Computed values

r²SCAN+rVV10 gives a WFr2OCl5(100) slab (I4mm, no. 107) (7.1-Å-thick slab) a WF of 4.44 eV.